We ran GFN1-xTB (tight binding) on ordered Ga<sub>0.2</sub>Al<sub>0.8</sub>P (No. 119) (remark: without LO-TO splitting) and found that its top zone-centre optical mode is 420 1/cm. We ran r2SCAN on SbGaO<sub>2</sub>S (No. 99) (remark: without LO-TO splitting) and found that its top zone-centre optical mode is 539 1/cm. We ran PET-MAD-S 1.6+D3(BJ) (machine-learned potential) on C<sub>6</sub>H<sub>4</sub>S<sub>4</sub> (No. 14) (at a pressure of 1.5 GPa) (remark: without LO-TO splitting) and found that its top zone-centre optical mode is 3241 1/cm. When LaAlSe<sub>3</sub> (No. 167) is calculated with PBEsol+D3 (remark: without LO-TO splitting), the top zone-centre optical mode is 322 1/cm. When Al<sub>5</sub>Te<sub>6</sub> (No. 12) is calculated with PBEsol (remark: without LO-TO splitting), the top zone-centre optical mode is 298 1/cm. We ran PBEsol on ZnSiBiSb (No. 24) (remark: without LO-TO splitting) and found that its top zone-centre optical mode is 319 1/cm. We ran PET-OMat-S (machine-learned potential) on Hf<sub>3</sub>Zr<sub>3</sub>GeSi<sub>2</sub> (No. 189) (remark: without LO-TO splitting) and found that its top zone-centre optical mode is 320 1/cm. When Ba<sub>6</sub>NiZn (No. 163) is calculated with PBEsol (remark: without LO-TO splitting), the top zone-centre optical mode is 115 1/cm.